Calculated properties

| formula | symmetry | theory | remark | formation energy from the elements [eV/atom] |
|---|---|---|---|---|
| monoclinic CSi2O6 | C2, #5 | LDA | doubtful: it includes the strain energy of another functional's geometry | -2.50 |